Formula, Space group, Method, Result
CuAgAuAl, F-43m, DFT-r2SCAN, "optical dielectric constant (real part, 633 nm) -12; optical dielectric constant (imaginary part, 633 nm) 1.6"
Nb3PdC, Cmcm, DFT-r2SCAN, Nb 4d partial density of states at the Fermi level per eV per Nb atom 0.96; Pd 4d partial density of states at the Fermi level per eV per Pd atom 0.39; C 2p partial density of states at the Fermi level per eV per C atom 0.079